Relaxed structures from a DFT study of the aqueous cleavage of the Si-O bond of Si(OH)3-OSi(OH)2F (a cluster model of SiO2) by OH⁻; 3 further explicit waters

They can include metastable forms and fragments. Learned potentials proposed many of the starting structures.

The reactants' complex (1 F, 12 H, 10 O and 2 Si atoms, charge -1, singlet), relaxed in B3LYP-D4 in a continuum of water:
25
pbc="F F F"
O 0.235 -0.322 0.871
Si 1.162 0.613 -0.012
O 0.962 2.221 0.179
F 2.73 0.307 0.313
O 1.031 0.324 -1.621
Si 0.354 -0.707 -2.695
O 0.895 -0.403 -4.208
O 0.842 -2.236 -2.406
O -1.269 -0.527 -2.67
O -0.546 0.462 3.275
O 0.422 -2.887 0.183
O -2.234 -0.43 -0.15
O 0.191 3.007 2.647
H 0.326 -1.952 0.529
H 0.715 2.552 1.084
H 0.629 0.423 -4.638
H 0.699 -2.572 -1.479
H -1.704 -0.466 -1.776
H -0.269 0.12 2.373
H -0.448 -3.296 0.309
H -1.506 0.34 3.311
H -2.688 0.4 0.056
H -1.35 -0.368 0.313
H -0.106 2.125 2.993
H 0.928 3.27 3.219

The products' complex (1 F, 12 H, 10 O and 2 Si atoms, charge -1, singlet), relaxed in B3LYP-D4 in a continuum of water:
25
pbc="F F F"
O 0.101 -2.222 1.923
Si -1.212 -1.252 1.713
O -2.009 -1.638 0.324
F -2.218 -1.823 2.857
O -0.925 0.297 1.877
Si -1.033 1.575 -1.316
O -1.092 -0.018 -1.707
O -1.715 2.386 -2.568
O -1.906 1.829 0.035
O 0.519 2.072 -1.157
O 1.427 1.199 1.242
O 2.209 -1.248 0.44
O 1.192 -1.307 -2.105
H 0.911 -1.968 1.42
H -1.763 -1.091 -0.459
H -0.234 -0.491 -1.912
H -1.835 3.343 -2.483
H -1.594 1.264 0.823
H 0.955 1.844 -0.296
H 0.534 0.871 1.6
H 1.817 1.765 1.924
H 3.126 -1.508 0.614
H 2.116 -0.312 0.756
H 1.609 -1.335 -1.209
H 1.021 -2.232 -2.336

An intermediate (1 F, 12 H, 10 O and 2 Si atoms, charge -1, singlet), relaxed in B3LYP-D4 in a continuum of water:
25
pbc="F F F"
O 2.211 -0.164 1.298
Si 0.721 -0.075 1.969
O 0.288 -1.549 2.513
F 0.873 0.791 3.332
O -0.331 0.656 1.038
Si -1.379 0.875 -0.352
O -2.245 -0.515 0.1
O -2.463 1.073 -1.727
O -1.755 2.436 0.174
O -0.023 0.649 -1.381
O 2.393 1.67 -0.665
O 1.323 -1.78 -1.147
O -0.788 -2.821 0.388
H 3.041 1.46 -1.354
H -0.102 -2.145 1.818
H -3.004 -0.663 -0.484
H -2.51 1.982 -2.053
H -1.268 2.672 0.977
H -0.27 0.738 -2.314
H 1.522 1.364 -1.025
H 2.411 0.523 0.608
H 0.854 -0.927 -1.3
H 1.945 -1.566 -0.431
H -1.4 -2.058 0.248
H -0.045 -2.628 -0.23

An intermediate (1 F, 12 H, 10 O and 2 Si atoms, charge -1, singlet), relaxed in B3LYP-D4 in a continuum of water:
25
pbc="F F F"
O 2.048 -0.562 0.548
Si 0.957 -0.323 1.667
O 0.272 -1.685 2.289
F 1.595 0.366 2.995
O -0.216 0.724 1.211
Si -1.228 1.042 -0.05
O -2.357 -0.242 0.17
O -0.8 0.551 -1.579
O -2.249 2.328 0.21
O 0.067 2.571 -0.554
O 2.45 1.53 -0.954
O 1.221 -2.261 -1.325
O -1.094 -2.754 0.143
H 2.542 1.225 -1.869
H -0.242 -2.205 1.623
H -2.738 -0.306 1.058
H -1.205 -0.289 -1.838
H -3.154 2.066 0.43
H 0.997 2.223 -0.739
H 0.164 3.224 0.157
H 2.342 0.688 -0.395
H 1.024 -1.729 -2.11
H 1.569 -1.604 -0.648
H -1.623 -1.93 0.044
H -0.341 -2.647 -0.485
